Calculated properties

Calculations on an O atom (bonded to 2 In, 1 Ga and 1 Zn; 3.84 Å from the defect) at an O vacancy (charge +2; the missing O was bonded to 1 In, 1 Ga and 1 Zn; nearest metals Ga at 2.4 Å, In at 2.5 Å, Zn at 2.6 Å, Ga at 2.8 Å and Zn at 3.3 Å) in amorphous InGaZnO4 of low density (5.24 g/cm³) with LAK on r2SCAN geometries (remark: such values missed their lab check; a learned potential made the glass) yield a ¹⁷O NMR quadrupolar coupling parameter C_Q of 2.83 MHz. With HSE06 on r2SCAN geometries, we obtain for an O atom (bonded to 3 In; 3.71 Å from the defect) at interstitial H (charge -1; as H on metal; nearest metals Ga at 1.6 Å, Ga at 2.3 Å, Ga at 2.4 Å, Ga at 2.9 Å and In at 3.2 Å) in amorphous In-Ga oxide (In:Ga = 1:5) (remark: such values missed their lab check; a learned potential made the glass; usually not the lowest form at this charge) a ¹⁷O NMR quadrupolar coupling parameter C_Q of 4.35 MHz. With LAK on r2SCAN geometries, we obtain for an O atom (bonded to 2 In and 1 Ga; 3.96 Å from the defect) at interstitial H (charge -1; as a hydroxyl; nearest metals Ga at 2.3 Å, Zn at 2.5 Å, Ga at 2.5 Å, Ga at 2.8 Å and Zn at 3.0 Å) in amorphous 1:1:2 indium-gallium-zinc oxide (remark: such values missed their lab check; a learned potential made the glass; metals trap two of the electrons, and in HSE06 such forms are almost never as stable as charge +1; includes a lasting rearrangement of the glass) a ¹⁷O NMR quadrupolar coupling parameter C_Q of 3.79 MHz. With HSE06 on r2SCAN geometries, we obtain for an O atom (bonded to 2 Ga and 1 Zn; 2.80 Å from the defect) at an O vacancy (charge 0; the missing O was bonded to 2 Ga and 1 Zn; nearest metals Ga at 1.6 Å, Ga at 1.6 Å, Zn at 2.3 Å, Ga at 2.9 Å and Ga at 3.2 Å) in amorphous Ga-Zn-O with Ga:Zn = 5:1 (remark: such values missed their lab check; a learned potential made the glass) a ¹⁷O NMR quadrupolar coupling parameter C_Q of 4.99 MHz.